Computed values

Crystal	Space group	Theory	Mean atomic volume [A^3/atom]
Mg8Pd2Ga intermetallic	Cm, #8	DFT-r2SCAN	19.2
neodymium selenide (Nd3Se4)	I-43d, #220	r²SCAN+rVV10	25.1
CaRhSn3 intermetallic	I4mm, #107	DFT-r2SCAN	24.9
magnesium gold nitride (Mg3AuN)	Pm-3m, #221	DFT-r2SCAN	15.2